First-principles data

Within r²SCAN ΔSCF on r²SCAN+rVV10 geometries, a C atom (in C2H6Al; bonded to 3 H and Al; C-Al 1.95 Å) of the adsorbed product of the step AlMe3 → AlMe2* + Me* on bare rutile TiO2(110) (coverage 0.87 per nm²) (remark: not checked against measurements; the product may have lower forms) is found to have a ΔBE(C 1s) vs. C bonded to 3 H and Al in AlMe3(g) of -1.04 eV, an initial-state C 1s binding-energy shift vs. C bound to 3 H and Al in gas-phase trimethylaluminum of 0.14 eV and a final-state effect on the carbon 1s binding-energy shift relative to carbon bonded to 3 H and Al in gas-phase TMA of -1.18 eV.

Within r²SCAN+rVV10, the band of the Si-O stretch of OH bonded to Hf and Si (one mode per cell) at the reacting site after the step Ta-O-H* + HfCl4 → Ta-O-HfCl3* + HCl (earlier: TaCl5 binds at O-H and loses Cl as HCl, then H2O replaces the grafted group's Cl with OH, releasing HCl (four times)) on α-cristobalite SiO2(101) surface with 4.9 single silanol groups per nm² (simulation cell of 1.6 nm²) (remark: such values missed their lab check in r2SCAN+rVV10; the product may have lower forms) is found to have a harmonic normal-mode frequency of 853 cm^-1 and a ν̃_harm with H replaced by ²H of 855 cm^-1.

The ligand transfer F* + Zn(CH3)2 → CH3* + ZnF(CH3), which hands CH3 to a top Al atom (originally bonded to 6 F) on α-AlF3(01-12) at its sixfold site (1.92 nm² cell) was studied in HSE06-D3(BJ)//r²SCAN+rVV10 (remark: r2SCAN+rVV10 missed its lab check on barriers; a higher saddle may lie on the way; a lower path may exist; a more strongly bound state lies off this path; the barrier may be largely the molecule's release from another site; the saddle may be that of another motion), where its effective barrier including desorption, defined as the largest rise from any state to a later state equals 2.13 eV.

Within rev-vdW-DF2, a bilayer of SnSSe (S-Sn-Se from the bottom) on SnSe2 in AbC AcB stacking (sites lettered from the bottom, anions in capitals, strained to a common lattice) (remark: not checked against measurements) is found to have a ΔV (top vacuum − bottom vacuum) of 232.7 mV, an interlayer shear mode of rigid layers of 17.7 cm^-1 and a rigid-layer breathing mode frequency of 28.6 cm^-1.

An In atom (bonded to 6 O; 2.83 Å from the defect) at interstitial H (charge +1; as a hydroxyl; nearest metals In at 2.5 Å, In at 2.6 Å, In at 2.7 Å, In at 2.8 Å and In at 2.9 Å) in In2O3 in the amorphous phase was studied in DFT (r2SCAN) (remark: not checked against measurements; a learned potential made the glass; without the cell's charged background, about 0.2 eV higher per unit of positive charge; with the core hole its sign may differ), where its initial-state chemical shift of the In 1s binding energy from its mean in the defect-free film equals 0.00 eV and its initial-state indium 1s core-electron binding energy minus that of the same atom without the defect equals 0.19 eV.

Within LC-ωPBE-D3(BJ)/SMD//B3LYP-D4, aqueous-phase scission of the germanium–silicon bond in GeH2(SiH3)-SiH3 (a molecular model for SiGe) by the F⁻ ion (microsolvated by 2 additional H2O, c(etchant) = 1 mol/L, direct path without an adduct) (remark: this method missed its lab check; the change with temperature is unreliable; ωB97M-V's barriers for Ge and SiGe are far above those from measured etch rates) is found to have a base-10 logarithm of the per-bond Eyring rate in s⁻¹ at 80 °C and an etchant concentration of 1 mol L⁻¹ of -13.8.

Within r²SCAN on HSE06 geometries, a complex of a Ge dopant on an Al site and a Zn dopant on an Al site in 2H-AlN (charge -1, spin 1/2, about C1 symmetry, nucleus: Ge with 4 N at 1.90 to 2.00 Å, part of the defect and with the most spin) (remark: this charge is never the stable one) is found to have a CQ(⁷³Ge) of 39.4 MHz and a site spin magnetisation (Voronoi-cell integration) of 0.273 electrons.

Sr on Hf's site next to a vacancy of O in monoclinic HfO2 (P21/c) (on the O site with 3 Hf neighbours at a mean 2.08 Å, net spin 0 μB at charge +2 and 1 μB at charge +1, in a metastable form at charge +2) was studied in DFT (r2SCAN) (remark: may be a broken-symmetry spin state; one charge is never the lowest (negative U); one charge would lose its carrier to a band; the host itself traps this carrier about as well; this method missed its lab check), where its (+1/+2) thermodynamic transition level above the valence band edge equals -0.18 eV and its (+1/+2) thermodynamic transition level below the conduction band edge equals 4.76 eV.

A Si dangling bond (backed by two Si and one Ge, a centre of the Pb family) near the interface of SiO2 on Si0.5Ge0.5(001) strained to the silicon lattice (0.9 Å into the Si0.5Ge0.5 from interface 1, total charge 0, reaction: Si-H → H in one of that atom's back bonds) was studied in DFT (r2SCAN) (remark: one path at one site in one model; only H's modes are counted, with one too many at the saddle; the same calculation in HSE06 missed its lab check), where its zero-point energy of the transition state minus that of the reactant state, with hydrogen equals -0.002 eV, its ZPE(TS) − ZPE(initial state), D isotope equals -0.001 eV, its zero-point energy correction to the reverse barrier for hydrogen equals -0.010 eV, its zero-point energy correction to the reverse barrier for deuterium equals -0.007 eV, its ZPE correction to the reaction energy (H) equals 0.008 eV and its zero-point vibrational energy (ZPVE) correction to the energy of reaction, deuterium case equals 0.006 eV.

Within PW6B95-D3(BJ)//ωB97X-D3(BJ), the pre-reactive complex for gas-phase ligand exchange between Sn(CH3)Cl and Al(CH3)3 to form Sn(CH3)2 and Al(CH3)2Cl (in the singlet electronic state) (remark: not checked against measurements) is found to have a ΔH_298 with respect to the isolated reactants of -39.8 kJ/mol.

O migration by the interstitial mechanism in ZrSi2 (Cmcm) (at the highest saddle for diffusion within the (010) plane, O next to 2 Si and 1 Zr) was studied in DFT (r2SCAN) (remark: rough, from a coarse k-mesh), where its defect relaxation volume equals 11.4 Å3.

Within r²SCAN+rVV10//rev-vdW-DF2, the reaction 5 Mo(N(CH3)2)4(g) + Si3H8(g) → Mo5Si3(s) + 14 HN(CH3)2(g) + 6 CH3NCH2(g) (remark: this method missed its lab check, putting depositions too far uphill) is found to have an electronic energy change of the reaction, ΔE of -4.69 eV, a reaction Gibbs energy at 200 °C with all gaseous species at partial pressures of 1 bar of -14.54 eV, a reaction Gibbs energy at 300 °C with all gaseous species at partial pressures of 1 bar of -16.62 eV and a reaction Gibbs energy at 400 °C with all gaseous species at partial pressures of 1 bar of -18.66 eV.

cyclo[C(CHCHO)CHCHCHCH] adsorbed on Rh(100) was studied in optB88-vdW//rev-vdW-DF2 (remark: the same calculation in rev-vdW-DF2 missed its lab check on binding energies), where its adsorption free energy in the harmonic approximation at 200 °C and 10 Pa equals -3.18 eV, its adsorption free energy in the harmonic approximation at 300 °C and 10 Pa equals -2.86 eV and its adsorption free energy in the harmonic approximation at 400 °C and 10 Pa equals -2.54 eV.

Within DFT (r2SCAN), an O atom (bonded to 1 In and 3 Zn; 3.74 Å from the defect) at interstitial H (charge -1; as a hydroxyl; nearest metals In at 2.3 Å, Zn at 2.3 Å, Zn at 2.6 Å, In at 2.7 Å and In at 2.8 Å) in amorphous oxide with a metal composition of In:Ga:Zn = 3:1:1 (remark: not checked against measurements; a learned potential made the glass; it may ionize in a larger cell; metals trap two of the electrons, and in HSE06 such forms are almost never as stable as charge +1; without the cell's charged background, about 0.2 eV higher per unit of positive charge; with the core hole its sign may differ) is found to have an initial-state chemical shift of the O 1s binding energy from its mean in the defect-free film of 0.09 eV and an initial-state oxygen 1s core-electron binding energy minus that of the same atom without the defect of 0.27 eV.

the dissociation step [Ru(C2H4NO2)2(H2O)2]⁺ = [Ru(C2H4NO2)2(OH)(H2O)] + H⁺ (aqueous) (ligand, in any protonation state: glycinate) was studied in PBE0-D3(BJ)/SMD//B3LYP-D4 with 12 explicit outer waters (remark: the same calculation in ωB97M-V/SMD missed its lab check; the method's mean absolute error on like measurements is 2.2 log units), where its dissociation constant (pKa, 25 °C) equals 4.5.

Within LC-ωPBE-D3(BJ)/SMD//B3LYP-D4, aqueous H2O2/F⁻ oxidation of the Si-Ge bond in a SiH2(OH)-GeH3 cluster representing SiGe (+3 explicit H2O, [etchant] = 1 mol/L, preassociated, alternative to the lowest path, stepwise oxidation) (remark: this method missed its lab check; ωB97M-V's barriers for Ge and SiGe are far above those from measured etch rates) is found to have a Gibbs free energy barrier at 25 °C (largest rise from the reactants or any preceding minimum) of 109.5 kJ/mol.